First-principles data

r²SCAN predicts that the recoil ejection of O from the surface of fluorinated monoclinic HfO<sub>2</sub>(-111) at a coverage of 18.3 F nm⁻² (primary knock-on atom O, 1.84 Å deeper than the outermost atom, 3 O–Hf bonds to the slab, directed along the normal toward vacuum, 1.31 nm² cell, 0 K) has an average O-Hf bond length to the surface before the kick of 2.04 angstrom, an initial Bader charge of the O recoil atom of -1.24 e and a mean Bader charge on the bonded Hf neighbors before the kick of 2.72 e.